First-principles data

At the optB88-vdW//rev-vdW-DF2 level, the reaction C$_2$H$_5$* + O* → C$_2$H$_4$* + OH* on the Mo(321) surface (remark: not checked against measurements) shows a reaction energy for separately adsorbed reactants and products of 0.51 eV. According to rev-vdW-DF2//r2SCAN+rVV10, the etch step (*O)3Si(CH3) + HCl(g) → (*O)3SiCl + CH4(g) (HCl replacing CH3) on amorphous SiO2 with 4.1 Si-CH3 per nm² (at the Si that starts bonded to O at 1.62, O at 1.64, O at 1.67 and C at 1.85 Å, whose 1.85 Å bond breaks, 1.45 nm² cell) (remark: not checked against measurements; may include the release of crowding strain; one patch of a glass that a learned potential made; one site of one small amorphous model) has an E$_{rxn}$ (non-interacting products minus non-interacting reactants) of -0.99 eV, a ΔE$_{rxn}$ from isolated reactants to adsorbed products (before desorption) of -1.21 eV and a desorption energy E$_{des}$ of the volatile product of 0.22 eV.